Relaxed structures from a DFT study of Ge on P's site at the P core of the 30° Shockley partial in BP (F-43m)

They can include metastable forms and reference structures, such as a clean host or a free molecule. Learned potentials proposed many of the starting structures, and made any amorphous part.

The defect in the dipole's cell (B288GeP287, charge -1), relaxed in r2SCAN:
576
Lattice="17.1489 -15.7539 0.7958 16.2748 15.7539 -0.6512 0 0 12.8304" pbc="T T T"
P 10.005 7.537 -0.246
B 11.877 8.189 -0.155
B 22.995 8.19 -0.195
P 13.771 4.909 -0.102
P 19.335 4.909 -0.082
B 15.625 5.562 -0.081
B 21.172 5.571 -0.124
P 15.608 7.526 -0.094
P 21.155 7.525 -0.134
B 17.461 8.177 -0.089
P 17.468 10.14 -0.067
P 11.893 10.165 -0.135
B 13.768 10.807 -0.076
B 19.318 10.791 -0.086
P 17.544 2.288 -0.014
B 13.818 2.945 -0.048
B 19.377 2.949 -0.039
P 13.815 12.774 -0.012
P 19.349 12.755 -0.035
B 15.688 13.43 0.013
P 10.328 -0.351 0.129
P 15.792 -0.333 0.085
B 12.13 0.312 0.079
B 17.621 0.324 0.066
B 10.359 -2.336 0.235
B 21.469 -2.28 0.212
P 23.419 -5.549 0.361
B 8.584 -5.029 0.385
B 25.289 -4.864 0.45
P 8.57 -3.116 0.367
P 25.292 -2.861 0.408
P 6.72 -5.628 0.469
B 4.913 -2.342 0.57
B 27.209 -2.253 0.73
P 4.947 -0.341 0.713
B 3.162 0.327 0.799
P 32.962 -0.336 0.928
B 31.148 0.335 0.971
P 3.361 2.307 0.96
B 5.261 2.96 1.034
P 27.366 -0.284 1.09
P 5.303 4.924 1.105
B 27.6 3.022 1.229
P 27.62 4.964 1.258
B 7.188 5.55 1.254
B 9.069 8.212 1.323
P 9.142 2.233 1.427
P 25.768 2.395 1.412
P 10.961 4.898 1.423
B 23.935 5.608 1.375
P 23.924 7.548 1.381
B 10.999 2.926 1.488
B 22.142 2.967 1.506
P 16.56 4.906 1.532
P 22.106 4.926 1.466
B 12.824 5.561 1.482
B 18.405 5.561 1.522
P 12.813 7.532 1.465
P 18.387 7.521 1.51
B 14.677 8.182 1.506
B 20.232 8.174 1.482
P 14.689 10.149 1.529
P 20.233 10.129 1.499
B 16.55 10.8 1.547
P 7.658 -0.54 1.618
B 20.406 0.333 1.642
P 14.764 2.287 1.581
P 20.317 2.296 1.565
B 16.606 2.943 1.578
P 16.591 12.766 1.605
B 18.447 13.424 1.597
B 16.823 -12.772 1.747
P 13.029 -0.341 1.711
P 18.576 -0.329 1.672
P 24.075 -0.275 1.668
B 9.378 0.287 1.72
B 14.858 0.323 1.682
P 14.967 -13.434 1.754
P 16.867 -10.808 1.806
B 18.728 -10.154 1.824
P 18.745 -8.187 1.848
B 15.035 -7.53 1.843
P 15.02 -5.57 1.831
B 16.865 -4.913 1.821
P 11.282 -2.975 1.841
P 16.822 -2.951 1.775
B 13.11 -2.306 1.786
B 18.665 -2.293 1.773
B 13.186 -10.14 1.854
P 13.19 -8.186 1.871
B 20.608 -7.535 1.889
P 20.601 -5.564 1.871
B 11.319 -4.937 1.885
B 22.462 -4.901 1.93
P 22.43 -2.928 1.864
B 24.282 -2.233 1.922
P 24.353 -8.212 2.029
B 9.5 -7.567 1.971
P 9.492 -5.627 1.976
B 7.653 -2.437 1.974
B 25.762 0.535 1.987
P 26.232 -5.55 2.097
B 5.799 -4.979 2.096
P 5.814 -3.032 2.127
B 28.115 -4.921 2.253
P 28.153 -2.949 2.321
B 6.014 0.292 2.298
B 30.055 -2.314 2.395
P 2.257 -0.342 2.381
B 0.442 0.33 2.425
P 30.242 -0.334 2.56
B 28.464 0.337 2.636
P 6.21 2.257 2.629
P 28.513 2.331 2.777
B 8.129 2.866 2.937
P 8.131 4.867 2.903
B 26.7 5.614 2.883
B 24.84 3.115 2.979
P 24.841 5.014 2.973
B 10.004 5.548 2.991
P 10.004 7.538 2.961
B 23.002 8.182 3.012
P 11.961 2.273 3.139
P 23.057 2.334 3.114
P 13.768 4.906 3.105
P 19.34 4.909 3.124
B 15.623 5.56 3.126
B 21.179 5.57 3.082
P 15.608 7.525 3.113
P 21.159 7.525 3.073
B 11.876 8.189 3.054
B 17.462 8.178 3.118
P 17.47 10.142 3.139
P 11.891 10.167 3.075
B 13.765 10.808 3.135
B 19.323 10.794 3.121
B 23.091 0.354 3.218
P 17.55 2.289 3.192
B 13.812 2.94 3.161
B 19.385 2.947 3.168
P 13.808 12.775 3.201
P 19.358 12.759 3.171
B 15.68 13.43 3.225
P 17.725 -13.439 3.341
P 15.81 -0.332 3.289
P 21.304 -0.316 3.281
B 12.073 0.311 3.305
B 17.641 0.325 3.27
B 14.073 -12.762 3.385
B 19.598 -12.776 3.365
P 14.102 -10.801 3.437
P 19.65 -10.811 3.429
B 15.951 -10.148 3.42
P 15.961 -8.185 3.442
B 17.814 -7.532 3.447
P 17.801 -5.568 3.435
B 14.09 -4.919 3.435
P 14.049 -2.958 3.391
P 19.612 -2.949 3.402
B 15.884 -2.296 3.367
B 21.458 -2.28 3.423
P 10.238 -0.371 3.368
B 21.524 -10.163 3.49
P 10.428 -8.204 3.548
P 21.544 -8.189 3.51
B 12.266 -7.536 3.487
P 12.253 -5.582 3.476
B 19.654 -4.913 3.455
B 10.352 -2.33 3.453
B 23.416 -7.538 3.599
P 23.42 -5.55 3.568
B 8.558 -4.967 3.595
P 8.54 -3.008 3.589
P 25.304 -2.873 3.609
P 6.719 -5.623 3.678
B 25.294 -4.87 3.654
B 4.938 -2.348 3.78
B 27.233 -2.266 3.919
P 5.068 -0.368 3.897
B 25.798 0.531 3.874
B 3.239 0.321 3.975
P 27.476 -0.298 4.189
P 32.937 -0.336 4.159
B 31.119 0.334 4.206
P 3.374 2.303 4.159
B 5.271 2.943 4.23
P 5.308 4.918 4.305
B 27.615 3.027 4.407
P 25.793 2.389 4.477
P 27.625 4.965 4.456
B 7.189 5.55 4.46
B 9.068 8.213 4.532
P 9.116 2.228 4.643
P 10.956 4.894 4.631
B 23.934 5.609 4.608
P 23.924 7.549 4.605
B 10.989 2.918 4.697
B 22.138 2.968 4.723
P 16.561 4.906 4.738
P 22.104 4.927 4.683
B 12.821 5.557 4.689
B 18.406 5.56 4.727
P 12.812 7.529 4.672
P 18.386 7.52 4.717
B 14.677 8.179 4.713
B 20.231 8.172 4.689
P 14.69 10.147 4.736
P 20.229 10.126 4.708
P 24.18 -0.269 4.764
P 14.767 2.287 4.784
P 20.314 2.297 4.781
B 16.608 2.944 4.784
B 16.552 10.799 4.753
P 16.594 12.765 4.809
B 18.452 13.424 4.8
P 13.047 -0.341 4.899
P 18.568 -0.329 4.897
B 14.87 0.323 4.875
B 20.39 0.332 4.873
P 14.96 -13.434 4.969
B 16.819 -12.771 4.961
P 16.865 -10.807 5.016
B 18.727 -10.152 5.033
P 15.021 -5.57 5.04
B 16.865 -4.914 5.03
P 11.292 -2.98 5.045
P 16.822 -2.951 4.984
B 13.117 -2.306 4.989
B 18.663 -2.294 4.983
B 9.277 0.278 4.981
B 13.189 -10.138 5.058
P 13.192 -8.185 5.078
P 18.745 -8.185 5.056
B 15.036 -7.529 5.05
B 20.608 -7.531 5.097
P 20.603 -5.56 5.079
B 11.323 -4.94 5.087
B 22.467 -4.896 5.136
P 22.441 -2.92 5.067
B 24.306 -2.225 5.113
P 24.353 -8.212 5.236
B 9.501 -7.568 5.166
P 9.494 -5.628 5.163
P 26.229 -5.548 5.307
B 5.795 -4.985 5.309
B 7.626 -2.433 5.262
P 5.798 -3.043 5.355
B 28.11 -4.916 5.465
P 28.143 -2.939 5.537
B 30.039 -2.308 5.61
P 2.289 -0.342 5.565
B 0.472 0.331 5.612
B 5.909 0.31 5.561
P 7.614 -0.54 5.667
P 30.153 -0.324 5.795
B 28.311 0.36 5.874
P 6.188 2.27 5.853
P 28.467 2.337 5.989
P 8.127 4.872 6.113
B 26.706 5.602 6.088
B 8.122 2.875 6.152
B 24.902 2.961 6.177
P 24.873 4.933 6.175
B 10.003 5.548 6.2
P 10.004 7.537 6.168
B 22.995 8.189 6.22
P 11.97 2.276 6.342
P 23.082 2.314 6.315
P 13.77 4.908 6.312
P 19.336 4.91 6.332
B 15.624 5.561 6.333
B 21.173 5.572 6.29
P 15.608 7.525 6.321
P 21.156 7.526 6.281
B 11.877 8.188 6.26
B 17.461 8.176 6.326
P 17.467 10.14 6.348
P 11.893 10.164 6.279
B 13.767 10.806 6.339
B 19.317 10.791 6.33
B 23.225 0.358 6.4
P 17.545 2.289 6.401
B 13.818 2.943 6.365
B 19.379 2.949 6.376
P 13.814 12.774 6.403
P 19.342 12.754 6.383
B 15.686 13.43 6.428
P 17.734 -13.438 6.544
P 15.797 -0.333 6.498
P 21.377 -0.318 6.469
B 12.13 0.313 6.487
B 17.624 0.324 6.48
B 14.05 -12.768 6.596
B 19.606 -12.778 6.569
P 14.094 -10.804 6.646
P 19.653 -10.812 6.634
B 15.946 -10.15 6.629
P 17.803 -5.566 6.642
B 14.088 -4.92 6.643
P 14.046 -2.958 6.6
P 19.617 -2.945 6.607
B 15.881 -2.297 6.576
B 21.469 -2.28 6.628
P 10.334 -0.367 6.556
B 21.527 -10.168 6.695
P 15.96 -8.186 6.65
P 21.545 -8.191 6.716
B 12.265 -7.539 6.694
B 17.813 -7.531 6.655
P 12.25 -5.583 6.685
B 19.657 -4.91 6.663
B 10.368 -2.345 6.655
P 10.424 -8.205 6.753
B 23.416 -7.538 6.807
P 23.418 -5.548 6.776
B 8.581 -5.03 6.793
P 8.579 -3.116 6.79
P 25.292 -2.86 6.823
P 6.72 -5.628 6.885
B 25.289 -4.864 6.865
B 4.906 -2.348 6.992
B 27.209 -2.253 7.145
P 4.957 -0.352 7.131
B 3.171 0.331 7.207
P 32.957 -0.336 7.341
B 31.144 0.335 7.384
P 3.363 2.309 7.376
P 27.365 -0.284 7.505
B 5.266 2.95 7.452
P 5.305 4.922 7.519
B 27.6 3.022 7.644
P 27.62 4.963 7.673
B 7.188 5.552 7.671
B 9.069 8.212 7.738
P 9.145 2.239 7.844
P 25.768 2.394 7.827
P 10.963 4.901 7.838
B 23.935 5.607 7.789
P 23.925 7.546 7.795
B 11.004 2.929 7.902
B 22.142 2.966 7.921
P 16.561 4.906 7.947
P 22.106 4.925 7.881
B 12.825 5.562 7.897
B 18.406 5.561 7.936
P 12.813 7.532 7.88
P 18.387 7.521 7.925
B 14.677 8.182 7.921
B 20.232 8.174 7.897
P 14.688 10.149 7.944
P 20.232 10.129 7.915
P 7.676 -0.545 8.028
P 14.765 2.287 7.994
P 20.318 2.296 7.98
B 16.607 2.944 7.992
B 16.549 10.8 7.962
P 16.589 12.766 8.02
B 18.444 13.424 8.013
P 13.038 -0.341 8.12
P 18.576 -0.329 8.088
P 24.075 -0.275 8.084
B 9.391 0.29 8.128
B 14.863 0.323 8.091
B 20.406 0.332 8.058
P 14.965 -13.434 8.169
B 16.821 -12.771 8.162
P 16.867 -10.807 8.221
B 18.728 -10.153 8.239
P 15.021 -5.57 8.247
B 16.865 -4.913 8.237
P 16.823 -2.951 8.191
B 13.114 -2.307 8.2
B 18.666 -2.293 8.188
B 13.186 -10.14 8.269
P 13.191 -8.186 8.286
P 18.744 -8.186 8.263
B 15.035 -7.53 8.258
B 20.607 -7.533 8.303
P 20.601 -5.563 8.286
B 11.321 -4.941 8.299
B 22.462 -4.901 8.345
P 11.289 -2.98 8.262
P 22.43 -2.928 8.279
B 24.282 -2.232 8.338
P 24.353 -8.21 8.445
B 9.502 -7.572 8.379
P 9.495 -5.634 8.384
B 7.653 -2.444 8.386
B 25.762 0.535 8.403
P 26.232 -5.55 8.512
B 5.799 -4.981 8.513
P 5.81 -3.034 8.549
B 28.115 -4.921 8.668
P 28.153 -2.949 8.736
B 6.022 0.293 8.709
B 30.054 -2.313 8.811
P 2.252 -0.341 8.788
B 0.438 0.331 8.831
P 30.241 -0.334 8.975
B 28.463 0.337 9.052
P 6.217 2.259 9.05
P 28.513 2.331 9.193
P 8.134 4.87 9.318
B 26.7 5.615 9.298
B 8.14 2.87 9.359
B 24.84 3.115 9.394
P 24.841 5.015 9.388
B 10.008 5.551 9.407
P 10.005 7.54 9.376
B 23.001 8.179 9.426
P 23.056 2.334 9.529
P 13.77 4.908 9.521
P 19.339 4.908 9.54
B 15.624 5.561 9.541
B 21.178 5.569 9.497
P 15.608 7.526 9.528
P 21.158 7.523 9.488
B 11.877 8.191 9.469
B 17.462 8.177 9.533
P 11.891 10.168 9.49
B 19.322 10.793 9.537
B 23.09 0.354 9.634
P 11.965 2.278 9.553
P 17.55 2.289 9.608
B 13.815 2.943 9.574
B 19.384 2.947 9.582
P 17.47 10.142 9.554
B 13.766 10.808 9.551
P 13.808 12.776 9.616
P 19.358 12.759 9.588
B 15.68 13.43 9.641
P 15.809 -0.332 9.704
P 21.304 -0.316 9.697
B 12.085 0.312 9.703
B 17.64 0.325 9.684
P 17.723 -13.438 9.754
B 14.072 -12.762 9.801
B 19.596 -12.775 9.78
P 19.649 -10.81 9.843
B 15.95 -10.148 9.836
P 14.05 -2.958 9.808
P 19.612 -2.948 9.817
B 15.884 -2.296 9.782
B 21.458 -2.28 9.839
P 10.26 -0.365 9.78
P 14.101 -10.801 9.853
B 21.523 -10.162 9.904
P 15.961 -8.185 9.858
P 21.544 -8.188 9.923
B 12.267 -7.536 9.902
B 17.814 -7.531 9.862
P 12.253 -5.582 9.893
P 17.801 -5.567 9.85
B 14.09 -4.919 9.851
B 19.654 -4.913 9.871
B 10.352 -2.329 9.866
P 10.428 -8.203 9.963
B 23.416 -7.538 10.015
P 23.42 -5.55 9.983
B 8.563 -4.979 9.994
P 8.544 -3.028 10.004
P 25.305 -2.873 10.024
P 6.719 -5.627 10.093
B 25.294 -4.87 10.07
B 4.936 -2.346 10.202
B 27.233 -2.265 10.335
P 5.051 -0.359 10.32
B 25.798 0.531 10.29
B 3.225 0.322 10.371
P 27.476 -0.297 10.604
P 32.938 -0.336 10.572
B 31.12 0.334 10.62
P 3.372 2.303 10.571
B 5.268 2.95 10.645
P 5.308 4.921 10.717
B 27.614 3.028 10.823
P 25.793 2.389 10.893
P 27.625 4.967 10.872
B 7.19 5.549 10.876
B 9.069 8.213 10.947
P 10.966 4.906 11.047
B 23.934 5.61 11.023
P 23.924 7.549 11.021
P 9.144 2.244 11.056
B 10.999 2.941 11.109
B 22.137 2.968 11.139
P 22.104 4.927 11.098
B 12.827 5.565 11.105
B 18.404 5.558 11.143
P 12.816 7.533 11.087
P 18.384 7.516 11.132
B 14.679 8.182 11.128
B 20.226 8.166 11.104
P 20.224 10.117 11.124
P 24.18 -0.269 11.18
P 14.766 2.287 11.2
P 20.313 2.297 11.197
B 16.607 2.943 11.199
P 16.56 4.905 11.153
P 14.692 10.149 11.151
B 16.553 10.8 11.168
P 16.595 12.766 11.224
B 18.453 13.425 11.215
P 13.043 -0.341 11.315
P 18.565 -0.329 11.312
B 14.867 0.323 11.289
B 20.389 0.332 11.288
P 14.96 -13.434 11.384
B 16.818 -12.771 11.375
P 16.865 -10.807 11.431
B 18.727 -10.152 11.448
B 16.864 -4.913 11.446
P 16.821 -2.951 11.4
B 13.115 -2.306 11.404
B 18.663 -2.294 11.399
B 9.352 0.319 11.355
B 13.189 -10.138 11.474
P 13.192 -8.184 11.494
P 18.745 -8.185 11.471
B 15.036 -7.529 11.466
B 20.608 -7.532 11.512
P 15.02 -5.569 11.456
P 20.603 -5.56 11.494
B 11.322 -4.938 11.502
P 11.289 -2.978 11.462
P 22.441 -2.92 11.483
B 24.306 -2.225 11.529
B 9.5 -7.566 11.58
P 9.493 -5.626 11.579
B 22.467 -4.896 11.551
P 24.353 -8.212 11.652
P 26.23 -5.548 11.722
B 5.782 -4.996 11.723
B 7.627 -2.512 11.651
P 5.804 -3.06 11.765
B 28.11 -4.916 11.88
P 28.144 -2.939 11.953
B 30.039 -2.308 12.026
Ge 7.611 -0.526 11.999
P 2.289 -0.342 11.978
B 0.473 0.33 12.025
B 5.824 0.359 11.977
P 30.156 -0.324 12.21
B 28.313 0.36 12.29
P 6.172 2.275 12.267
P 28.468 2.337 12.405
P 8.128 4.867 12.527
B 26.705 5.606 12.504
B 8.12 2.867 12.562
B 24.902 2.962 12.593
P 24.873 4.934 12.591
B 10.004 5.549 12.614
P 23.082 2.314 12.73
B 23.225 0.359 12.815
P 11.972 2.278 12.758
P 21.376 -0.318 12.884
P 17.734 -13.439 12.958
B 14.051 -12.768 13.011
B 19.605 -12.779 12.983
P 19.653 -10.813 13.049
B 15.947 -10.15 13.044
P 14.043 -2.957 13.016
P 19.617 -2.945 13.023
B 15.878 -2.297 12.991
P 14.094 -10.804 13.061
B 21.527 -10.168 13.11
P 15.96 -8.186 13.065
P 21.545 -8.192 13.13
B 12.264 -7.538 13.11
B 17.813 -7.531 13.07
P 12.247 -5.581 13.101
P 17.802 -5.566 13.057
B 14.086 -4.919 13.059
B 19.657 -4.911 13.078
P 10.422 -8.201 13.171
B 23.416 -7.539 13.222
